DFT results

Formula & Symmetry & System & Functional & Remark & Result \\
\hline
Au$_{2}$MnMg & P4/mmm, #123 & - & OFR2 & - & density of states within about 0.2 eV of the Fermi level 0.389 states/eV per atom; mean Fermi velocity 8.111 10⁵ m/s; spin polarisation near the Fermi level -27.00 %; largest spin moment on one atom 3.975 μB \\
Zr$_{3}$HfN$_{2}$ & Amm2, #38 & (010)-oriented surface, slab thickness = 15.2 Å & LDA & - & density of states within about 0.2 eV of the Fermi level 0.665 states/eV per atom \\
Sn$_{2}$Zn$_{2}$CaSr & P3m1, #156 & - & GGA-PBEsol & - & density of states within about 0.2 eV of the Fermi level 0.137 states/eV per atom; shear modulus (Hill average) 33.53 GPa; Young's modulus (Hill average) 80.48 GPa; elastic constant C11 109.6 GPa; elastic constant C12 33.35 GPa; elastic constant C13 30.75 GPa \\
W$_{3}$Ta & - & film with its surfaces parallel to the (010) planes, t$_{film}$ ≈ 9 Å, surface ∥ parent {110}_cubic, outermost Ta → Ti & GGA-PBEsol & - & density of states within about 0.2 eV of the Fermi level 0.806 states/eV per atom \\
V8Au & I4/mmm & (110) surface, 12.5 Å film & rev-vdW-DF2 & - & density of states within about 0.2 eV of the Fermi level 1.379 states/eV per atom \\
Y2PdCuAl4 & Amm2 & - & AM05 & - & density of states within about 0.2 eV of the Fermi level 0.306 states/eV per atom \\
ThCd2 & P6/mmm & (10-11) surface, 13.3 Å film & r2SCAN+SOC & doubtful & density of states within about 0.2 eV of the Fermi level 0.776 states/eV per atom \\
PdRuLa$_{2}$ & Fm$\bar{3}$m, #225 & (110)-oriented surface, slab thickness = 7.5 Å & GGA-PBEsol & - & density of states within about 0.2 eV of the Fermi level 0.839 states/eV per atom \\
Cu$_{2}$CoZr & I4/mmm, #139 & - & LDA & - & density of states within about 0.2 eV of the Fermi level 0.346 states/eV per atom; mean Fermi velocity 4.560 10⁵ m/s \\
AlNiRuNb & I$\bar{4}$m2, #119 & (100)-oriented surface, slab thickness = 4.0 Å & r²SCAN & - & density of states within about 0.2 eV of the Fermi level 0.687 states/eV per atom \\
Ga$_{2}$Mg & I4/mmm, #139 & (110)-oriented surface, slab thickness = 6.4 Å & r²SCAN & doubtful & density of states within about 0.2 eV of the Fermi level 0.369 states/eV per atom \\
SnNiCuAg & P2$_{1}$/m, #11 & (010)-oriented surface, slab thickness = 8.6 Å & LDA & - & density of states within about 0.2 eV of the Fermi level 0.470 states/eV per atom \\
GaMnMoC & P$\bar{3}$m1, #164 & - & r2SCAN+rVV10 & - & density of states within about 0.2 eV of the Fermi level 0.363 states/eV per atom; spin polarisation near the Fermi level -28.01 %; largest spin moment on one atom 2.474 μB \\
Nb2VSi2 & P4/mbm & - & r²SCAN & - & density of states within about 0.2 eV of the Fermi level 0.673 states/eV per atom \\
NbTa$_{2}$AsP$_{2}$ & - & film with its surfaces parallel to the (010) planes, film thickness ca. 15 Å, Miller–Bravais indices {10-10} in the underlying hexagonal lattice & GGA-PBEsol & - & density of states within about 0.2 eV of the Fermi level 0.380 states/eV per atom \\
TaSi2C3 & I-4m2 & (100) surface, 9.5 Å film & GGA-PBEsol & - & density of states within about 0.2 eV of the Fermi level 0.404 states/eV per atom \\